DFT results

Mn substituting for Si at the Σ5 (210)[001] symmetric tilt grain boundary in fluorite NiSi2, optimal segregation site, A = 1.30 nm² per solute atom by DFT-r2SCAN => distance from the Mn solute to the nearest Ni atom 2.48 angstrom, distance from the Mn solute to the nearest Si atom 2.48 angstrom, QTAIM charge of the Mn solute 0.73 e, magnetic moment of the Mn solute (Hirshfeld) 3.67 μB, Voronoi volume of the Mn solute 14.7 Å3